## near-interface O vacancy in HfSiO4/Si(001), 0.4 Å into the amorphous HfSiO4 from interface 1, the upper (001) face of Si against HfSiO4, at a site bonded to 1 Hf + 1 Si
r²SCAN results
remark: one site in one model; shallow levels aren't counted
stable charge across the gap of Si: 0.00 e

## Si dangling bond (backed by two Si and one O) with Sb in place of the Si near the interface of HfO2 on Si(001), 0.5 Å into the Si from interface 1, the upper (001) face of Si against HfO2
r²SCAN results
remark: one site in one model; shallow levels aren't counted
stable charge across the gap of Si: 0.00 e

## near-interface O vacancy in Al2O3/Si(001), 0.2 Å into the amorphous Al2O3 from interface 1, the upper (001) face of Si against Al2O3, at a site bonded to 1 Al + 2 Si
TASK results
remark: one site in one model; shallow levels aren't counted
stable charge across the gap of Si: 0.00 e

## an O vacancy near the interface of SiO2 on Si(001) (model 2), 0.8 Å into the Si from interface 1
r²SCAN results
remark: one site in one model; shallow levels aren't counted
stable charge across the gap of Si: 0.00 e

## an O vacancy near the interface of Si4O5N2 on Si(001), 0.4 Å into the amorphous Si4O5N2 from interface 2, at a site bonded to 2 Si
TASK results
remark: one site in one model; shallow levels aren't counted
stable charge across the gap of Si: 0.00 e

## H_i in the interfacial region of Si3N4 on Si(001), 1.6 Å into the Si from interface 2, bonded to 2 Si at charge +1, bonded to 1 Si at charge -1
HISS results
remark: one site in one model; shallow levels aren't counted
stable charge across the gap of Si: 1 e